First-principles data

MACE-MPA-0 (machine-learned potential) run on Ba2Pb2ZrNb3O12 (I4mm) finished: enthalpy of formation = -2.60 eV per atom
PBEsol run on Cd2SSe (Pmc21), (010) surface, 21.9 Å film finished: EA = 4.79 eV